With r2SCAN molecular dynamics, we obtain for one impact of a neutral 25 eV Br atom on clean (100) surface of silicon with buckled dimers in a p(2×2) arrangement (launched straight down at a 0 K slab, toward a spot 0.1 Å from the highest Si atom, on a line 0.10 Å from a top Si and 1.82 Å from another Si 1.4 Å below the top, depths counted down from the highest host atom, negative values lying above it) (remark: one trajectory, not a mean) a lattice kinetic energy of the slab at time 1.1 fs of 0.00 eV, a lattice kinetic energy of the slab at time 9.1 fs of 0.00 eV, a lattice kinetic energy of the slab at time 17 fs of 0.03 eV, a lattice kinetic energy of the slab at time 24.7 fs of 0.08 eV, a lattice kinetic energy of the slab at time 33 fs of 5.39 eV and a lattice kinetic energy of the slab at time 48 fs of 19.81 eV.